formula	symmetry	system	method	remark	result
gas-phase reaction Si(CH3)2(N(CH3)2)2 + Si(OCH3)(OSiH3)3 → Si(CH3)2(OCH3)(N(CH3)2) + Si(OSiH3)3(N(CH3)2)	-	second reactant: a molecular model of a methoxy group; surface modeled: silica	transition-state theory with Eckart tunneling on ωB97M-V//ωB97X-D3(BJ)	not checked against measurements; part of the path wasn't followed, so the barrier may be higher	log10 of the reaction probability per collision (100 °C, high-pressure limit) -20.6; log10 of the reaction probability per collision (200 °C, high-pressure limit) -18.4; log10 of the reaction probability per collision (300 °C, high-pressure limit) -16.9; log10 of the reaction probability per collision (400 °C, high-pressure limit) -15.8
a free-standing (101) film of 5 cation layers cut from tetragonal (P42/nmc) Hf0.5Zr0.5O2	-	indexed on a 3.6 × 3.6 × 5.2 Å cell, Hf and Zr in alternate planes, with 1 H2O taken up on each face per 45 Å² cell	r²SCAN+rVV10	not checked against measurements	energy relative to the bulk monoclinic (P21/c) phase and free H2O at 0 K 338.1 meV per cation; energy of the crystal that it was cut from relative to the bulk monoclinic (P21/c) phase 94.9 meV per cation
rutile TiO2	P42/mnm, No. 136	substitutional iron impurity at the titanium site, charge +1, spin 3/2, about C2v symmetry, nucleus: O with 1 Fe at 1.77 Å and 2 Ti at 2.11 Å, 1.77 Å from the atom with the most spin	r²SCAN on HSE06 geometries	this charge is never the stable one; the ground state is unsure; in a test radical the isotropic part was over 25% off the all-electron value	isotropic ¹⁷O hyperfine coupling a -6.71 MHz; axial ¹⁷O hyperfine coupling b (A∥ = a + 2b) 8.17 MHz
amorphous 2:1:1 indium-gallium-zinc oxide	-	O atom (bonded to 2 In and 1 Zn; 3.39 Å from the defect) (the higher in coupling of 2 such) at an O vacancy (charge +2; the missing O was bonded to 4 In; nearest metals In at 2.1 Å, In at 2.2 Å, In at 2.6 Å, In at 2.9 Å and In at 3.5 Å)	r²SCAN	such values missed their lab check; a learned potential made the glass	quadrupole coupling C_Q of ¹⁷O 5.63 MHz; field-gradient asymmetry η 0.41